With r2SCAN+rVV10, we obtain for an unsupported (010) nanosheet comprising 2 cationic layers of orthorhombic Pca21-ZrO2 (polarization along c, H2O adsorbed on both sides, 2 per side per 27 Å² surface cell) (remark: not checked against measurements) a surface stress along the 5.08 Å cell edge (tensile positive) of -0.76 N/m, an in-plane surface stress normal to the 5.08 Å lattice vector (positive = tensile) of -1.58 N/m and a surface shear stress magnitude along the 5.08 Å cell vector of 0.00 N/m.

Calculations on the gas-phase dissociative electron attachment e⁻ + MoCp2Me → MoCp2⁻ + CH3 with B2GP-PLYP-D3(BJ)//ωB97X-D3(BJ) (remark: not checked against measurements) yield a reaction threshold energy from thermochemistry at 0 K of 1.14 eV.

Calculations on an O atom (bonded to 4 In; 3.79 Å from the defect) at interstitial H (charge +1; as a hydroxyl; nearest metals Ga at 2.5 Å, Ga at 2.7 Å, In at 2.7 Å, In at 2.7 Å and Ga at 2.8 Å) in a-InGaO (In:Ga = 1:1) with LAK on r2SCAN geometries (remark: such values missed their lab check; a learned potential made the glass; the sign means little, as η is near 1) yield a NQCC C_Q for ¹⁷O of 2.29 MHz.

With LDA, we obtain for wurtzite AlN with 33.3% Y on the cation sublattice ((0001) monodomain film, in-plane biaxial strain +3%, a single quasi-random Al32Y16N48 configuration) (remark: not checked against measurements) a piezoelectric stress coefficient e33 of 2.79 C/m2, a piezoelectric stress coefficient e31 of -0.68 C/m2, a piezoelectric stress coefficient e15 of -0.23 C/m2 and a clamped-film piezoelectric coefficient e31,f of -2.41 C/m2.